First-principles data

Hf(NO3)4 adsorbed on pristine Cu(111) (0.88 nm² cell) was studied in r2SCAN+rVV10 (remark: the adsorbed molecule has a nearly broken bond), where its supercell dipole moment change due to adsorption, positive when the positive end points to the vacuum equals -0.31 e Å, its change in work function upon adsorption equals 0.67 eV, its vibrational zero-point term in the adsorption energy equals -0.10 eV and its entropy change upon adsorption within the harmonic approximation, T = 250 °C, p = 1 bar equals -201 J/(mol K).